Simulation summary

Within HSE, the (001) face of Hg2SnS2Br2 in P2_1/c (top layer 2 Br (out of HgBr2), then Sn, S and Sn, from the bulk band edges) is found to have an electron affinity of 3.68 eV.

The (010) face of KCuAlF6 in Pnma (top layer half a plane of F, then half a plane of AlF2, half a plane of F and KCuF2, from the bulk band edges) was studied in HSE, where its electron affinity equals 5.04 eV.

Within r2SCAN+U, the (22-3) face of Ca2W3O8 in Cm (top layer Ca2WO4 (out of Ca2W3O8), then Ca2W3O8, from the bulk band edges) is found to have an electron affinity of 2.15 eV.

The (010) face of ordered Ba1.5Ca0.5Sn in Ibam (top layer Ba, then Sn, from the bulk band edges) was studied in HSE, where its electron affinity equals 1.63 eV.

Within r2SCAN+rVV10, the (10-1) face of Ba2TiSe4 in P2_1/m (top layer Ba, then Se, from the bulk band edges) is found to have an electron affinity of 2.35 eV.

Within HSE, the (001) face of SrCaZn2F8 in I-4 (top layer 2 F, then CaZn, from the bulk band edges) is found to have an electron affinity of 2.45 eV.

The (112) face of CuMgVO4 in Cmcm (top layer 2 O, then O, from the bulk band edges) was studied in r²SCAN, where its electron affinity equals 3.67 eV.

Within HSE, the (21-30) face of hexagonal delafossite YCuO2 (top layer CuO2, then 2 Y, from the bulk band edges) is found to have an electron affinity of 1.12 eV.